Sc5In6 in Immm
functional: DFT (r2SCAN)
11 component of the elastic stiffness tensor in Voigt notation: 120 GPa
12 component of the elastic stiffness tensor in Voigt notation: 59.5 GPa
13 component of the elastic stiffness tensor in Voigt notation: 14.9 GPa
22 component of the elastic stiffness tensor in Voigt notation: 90.9 GPa
23 component of the elastic stiffness tensor in Voigt notation: 58.4 GPa
33 component of the elastic stiffness tensor in Voigt notation: 101 GPa

Ni6Pt in C2/m
functional: DFT (r2SCAN)
46 component of the elastic stiffness tensor in Voigt notation: -17.6 GPa

CaGd2O4 in Fd-3m
functional: DFT (r2SCAN)
11 component of the elastic stiffness tensor in Voigt notation: 159 GPa
12 component of the elastic stiffness tensor in Voigt notation: 91.6 GPa
44 component of the elastic stiffness tensor in Voigt notation: 56.6 GPa

Zr3Ag5 in P4/mmm
functional: DFT (r2SCAN)
11 component of the elastic stiffness tensor in Voigt notation: 127 GPa
12 component of the elastic stiffness tensor in Voigt notation: 88.8 GPa
13 component of the elastic stiffness tensor in Voigt notation: 93.6 GPa
33 component of the elastic stiffness tensor in Voigt notation: 115 GPa
44 component of the elastic stiffness tensor in Voigt notation: 63.6 GPa
66 component of the elastic stiffness tensor in Voigt notation: 55.7 GPa

K3VO2S2 in P2_1/c
functional: DFT (r2SCAN)
11 component of the elastic stiffness tensor in Voigt notation: 34.2 GPa
12 component of the elastic stiffness tensor in Voigt notation: 14.7 GPa
13 component of the elastic stiffness tensor in Voigt notation: 10.6 GPa
22 component of the elastic stiffness tensor in Voigt notation: 52.1 GPa
23 component of the elastic stiffness tensor in Voigt notation: 14.4 GPa
33 component of the elastic stiffness tensor in Voigt notation: 41.1 GPa

rhombohedral potassium iodate in R3m
functional: DFT (r2SCAN)
11 component of the elastic stiffness tensor in Voigt notation: 53.1 GPa
12 component of the elastic stiffness tensor in Voigt notation: 20.0 GPa
13 component of the elastic stiffness tensor in Voigt notation: 18.8 GPa
33 component of the elastic stiffness tensor in Voigt notation: 28.4 GPa
44 component of the elastic stiffness tensor in Voigt notation: 19.0 GPa
14 component of the elastic stiffness tensor in Voigt notation: 4.9 GPa

NdGeBO5 in P21/c
functional: DFT (r2SCAN)
11 component of the elastic stiffness tensor in Voigt notation: 210 GPa
12 component of the elastic stiffness tensor in Voigt notation: 99.8 GPa
13 component of the elastic stiffness tensor in Voigt notation: 89.6 GPa
22 component of the elastic stiffness tensor in Voigt notation: 233 GPa
23 component of the elastic stiffness tensor in Voigt notation: 98.1 GPa
33 component of the elastic stiffness tensor in Voigt notation: 238 GPa

MoRhP in Pnma
functional: DFT (r2SCAN)
44 component of the elastic stiffness tensor in Voigt notation: 116 GPa
55 component of the elastic stiffness tensor in Voigt notation: 91.3 GPa
66 component of the elastic stiffness tensor in Voigt notation: 167 GPa

CaCuAl6 in P4/mmm
functional: DFT (r2SCAN)
11 component of the elastic stiffness tensor in Voigt notation: 141 GPa
12 component of the elastic stiffness tensor in Voigt notation: 20.5 GPa
13 component of the elastic stiffness tensor in Voigt notation: 57.0 GPa
33 component of the elastic stiffness tensor in Voigt notation: 139 GPa
44 component of the elastic stiffness tensor in Voigt notation: 60.5 GPa
66 component of the elastic stiffness tensor in Voigt notation: 44.4 GPa

AlVO3 in P1
functional: r2SCAN+U
45 component of the elastic stiffness tensor in Voigt notation: -0.2 GPa
46 component of the elastic stiffness tensor in Voigt notation: -0.7 GPa
56 component of the elastic stiffness tensor in Voigt notation: -5.0 GPa

C24H16Cu4N30 in P-1
functional: r2SCAN+rVV10
45 component of the elastic stiffness tensor in Voigt notation: -2.3 GPa
46 component of the elastic stiffness tensor in Voigt notation: 0.7 GPa
56 component of the elastic stiffness tensor in Voigt notation: -1.1 GPa

Ca3AgO4 in Pm-3m
functional: DFT (r2SCAN)
11 component of the elastic stiffness tensor in Voigt notation: 228 GPa
12 component of the elastic stiffness tensor in Voigt notation: 69.3 GPa
44 component of the elastic stiffness tensor in Voigt notation: 63.7 GPa